Simulation summary

| Crystal | Case | Theory | Bond length H-Al (at the defect, 80-site cell, one k-point) [Å] | Bond length F-Al (at the defect, 80-site cell, one k-point) [Å] |
|---|---|---|---|---|
| rhombohedral lanthanum aluminium oxide | hydrogen–fluorine defect pair (H_i–F_O), q = 0, point group C1 | HSE06 at r²SCAN's lattice | 1.854 | 1.883 |